DFT results

Crystal & Space group & Functional & Result \\
\hline
Y2SiMoO8 & I-4 & HSE06 & average volume per atom 11.6 Å^3/atom \\
Sc4Nb3Se & Cmmm & r2SCAN+SOC & enthalpy of formation 0.16 eV per atom \\